Calculated properties

When iridium (space group Fm-3m) (under [111] uniaxial compressive stress) is calculated with r2SCAN, the distance between the Ir-Ir neighbours that the load stretches most (at 0% compressive strain) is 2.718 Å, the distance between the Ir-Ir neighbours that the load stretches most (at 0.8% compressive strain) is 2.722 Å, the distance between the Ir-Ir neighbours that the load stretches most (at 2% compressive strain) is 2.730 Å, the distance between the Ir-Ir neighbours that the load stretches most (at 4% compressive strain) is 2.744 Å, the distance between the Ir-Ir neighbours that the load stretches most (at 6% compressive strain) is 2.761 Å and the distance between the Ir-Ir neighbours that the load stretches most (at 8% compressive strain) is 2.780 Å.